We ran r2SCAN on N on C's site near the interface of nitrided SiO2 on the polar faces of 4H-SiC (6.4 Å inside 4H-SiC at interface 1 with nitrided SiO2 (Si face, (0001))) (remark: one site in one model; shallow levels aren't counted) and found that its stable charge across the gap of 4H-SiC is 1 e.